Simulation summary

r²SCAN run on KVO3·H2O [P2_12_12_1] finished: V/N = 12.5 Å^3/atom
r²SCAN run on Na3OI [Pm-3m] finished: net spin moment = 0.00 μB per atom
HSE run on Ba4Ga6O13 [I-43m] finished: theoretical band gap = 3.99 eV
r²SCAN run on BaLa9Al2N8 [P4mm] finished: incompressibility = 83 GPa
HSE run on Ca3GeNaSe3 [P-42m] finished: theoretical band gap = 0.09 eV
r²SCAN run on SnSbF7 [P-1] finished: theoretical density = 4.74 g cm⁻³, energy relative to competing phases = 66 meV per atom, atomisation energy per atom = 3.82 eV atom⁻¹
r²SCAN run on Br2Cl2MgRb2 [I4/mmm] finished: net spin moment = 0.00 μB per atom
RPBE run on In5Se [C2/m], (20-1)-oriented surface (remark: on the In side of (20−1), nearest to In) finished: RPBE dissociative adsorption energy of CO2 (adjacent fragments) = 1.07 eV